DFT results

Crystal; Symmetry; Case; Theory; Remark; Result
hydroxylated α-cristobalite SiO2(101) (single silanols, 4.9 OH/nm²); -; "surface O atom (bonded to H and Si, and to Ga of the adsorbate; 0.1 Å below the adsorbate-free surface's top heavy atom) beside the adsorbed product of the step O-GaMe2* + H2O → O-GaMe(OH)* + CH4 (earlier: GaMe3 binds at O-H and loses Me as CH4), surface concentration Γ = 0.61 nm⁻²"; PBEsol ΔSCF on r2SCAN+rVV10 geometries; "its lab check passed, but had no case like this; the product may have lower forms"; "binding energy E_b of the oxygen 1s level with respect to the vacuum level of the surface without adsorbates (calibrated to one measured line) 539.44 eV; E_B(O 1s) − E_B(substrate O 1s) 1.50 eV"
glassy SiO_x at x = 1.5 (Si44O66 structural model); -; reaction Si-Si + NH3 → Si-NH2 + H-Si of one molecule with one Si-Si bond, via the lowest-energy TS located among the bonds studied; rev-vdW-DF2 on r2SCAN+rVV10 geometries; "barely checked against measurements; the glass is a bond-switching model; probably about 0.2 eV too low, to judge by coupled cluster on molecules"; energy barrier relative to the most stable pre-reaction complex at the bond 1.12 eV
β-Ga2O3; C2/m; interstitial gold (Au_i) diffusion, path: the lowest for long-range travel along one line, charge +1; DFT (PBEsol); not checked against measurements; "lowest principal value of the elastic dipole difference, saddle point minus orientation-averaged ground state (positive = expansive) -2.6 eV; second-largest eigenvalue of the migration dipole tensor P_sad − ⟨P_gs⟩, ground state averaged over its orientations, positive sign for dilation -0.2 eV; largest principal value of the saddle-point elastic dipole tensor relative to the orientationally averaged ground-state dipole tensor (positive for lattice expansion) 3.2 eV"
ZrN; Fm-3m; Zn migration by the interstitial mechanism; DFT (r2SCAN); -; "net atomic charge of Zn from Bader analysis, lowest-energy state -0.99 e; Zn magnetic moment in the lowest-energy configuration 0.0 μ_B; ground-state relaxation volume 22.4 Å^3; minimum Zn-N distance in the ground state 1.86 Å"
bare Cu2O(111); -; ordered monolayer of the sulfonic acid C10H5F17O3S (R-SO3H → RSO3* + H*, R = 1H,1H,2H,2H-perfluorodecyl, H* on a surface anion), 1.61 molecules per nm², 1 per cell; BEEF-vdW on rev-vdW-DF2 geometries; "this kind of calculation missed its lab check; such changes were mostly too negative; a non-stoichiometric surface may be more stable; includes a rearrangement of the surface"; coating-induced vacuum level shift without band bending 0.29 eV
a-Si2N2O (NH2: 1.7 nm⁻², OH: 3.4 nm⁻², NH: 3.4 nm⁻²); -; "reaction O-H* + MoO2Cl2 → O-MoO2Cl* + HCl at a full inhibitor layer of (dimethylamino)trimethylsilane (bound by SiMe3(NMe2) + H* → SiC3H9* + C2H7N; 2.5 per nm²), 1.18 nm² supercell"; r2SCAN+rVV10; "one patch of a glass that a learned potential made; the slab has a lower form"; "Bader net atomic charge of the reacting O at the saddle point -1.40 e; Bader net atomic charge of the reacting H at the saddle point 0.49 e; Bader net atomic charge of the reacting Mo at the saddle point 2.56 e; Bader net atomic charge of the reacting Cl at the saddle point -0.54 e"
pristine Ir(111); -; "surface Ir atom (bonded to 9 Ir, and to O and C of the adsorbate; 0.1 Å above the adsorbate-free surface's top heavy atom) beside intact adsorbed CoCp(CO)2, surface concentration Γ = 0.98 nm⁻²"; r2SCAN+rVV10; "partly dissociated, with a bond stretched by over 18%; at best metastable, as a reacted form is lower"; "Ir-Ir bond length (min) 2.68 Å; max. Ir-Ir bond distance 2.78 Å; bond length between surface Ir and adsorbate O 2.19 Å; bond length between surface Ir and adsorbate C 2.53 Å"
hydroxylated tetragonal SrTiO3(001), SrO-ended, with 3.3 OH that bridge two Sr and 3.3 lattice OH per nm²; -; etch step *Sr + *OH + HCl(g) + H2O(g) → *Sr-Cl + H2O(g) + H2O(g) (HCl turning OH into H2O, with H2O as the proton's relay, with its Cl going to Sr), 1.21 nm² surface cell; HSE06-D3(BJ)//r2SCAN+rVV10; "not checked against measurements; the surface is metastable, as it has a lower form"; energy of the separated products relative to the separated reactants -1.25 eV
an extra Na atom in amorphous SiO2 of low density; -; Fermi level at mid-gap; DFT (r2SCAN); "not checked against measurements; the glass is a bond-switching model"; minimum-energy charge state q 1 e
interstitial H near the a-Al2O3/a-InGa3Zn2O8 interface; -; host a-InGa3Zn2O8, depth from interface 1: 0.6 Å, bonded neighbors: 1 O at q = +1, 1 Zn at q = -1; DFT (r2SCAN); "one site in one model; shallow levels aren't counted; its depth differs with its charge"; q for E_VBM ≤ E_F ≤ E_CBM in a-InGa3Zn2O8 1 e
amorphous Al2O3 with 7.2 OH per nm²; -; "reaction MoCl5 → MoCl4* + Cl* at a full inhibitor layer of dichlorodimethylsilane (bound by SiMe2Cl2 + H* → SiC2H6Cl* + HCl; 3.6 per nm²), 1.11 nm² cell, gas at 10 Pa"; transition-state theory on optB88-vdW//r2SCAN+rVV10; "not checked against measurements; a surface atom is drawn up, over an unknown barrier; an inhibitor lifts off the surface, over an unknown barrier; from a constrained structure, not a true saddle; includes a rearrangement of the surface; one patch of a glass that a learned potential made; other bonds change too; the slab has a lower form; the top may be a constrained point on the way into the layer; with estimated vibrations"; log10 of the first-order rate constant for reaction of the adsorbed species, in s⁻¹, at 400 °C -15.1
Mg at the (11-21)[1-100] symmetric tilt grain boundary in hcp Ru; -; most stable site, one solute atom per 0.84 nm²; DFT (r2SCAN); -; "shortest Mg–Ru interatomic distance involving the solute 2.59 Å; net atomic charge of the Mg solute (Bader) 1.59 e; Voronoi cell volume of the Mg solute 14.4 Å^3"